Calculated properties

1. tetragonal GaBAs₂ (I4̄2d): DFT-HSE06 computed smallest valence-to-conduction band separation at the same k-point 1.63 eV
2. GeW2O6 (P21/c): DFT-r2SCAN computed smallest valence-to-conduction band separation at the same k-point 0.67 eV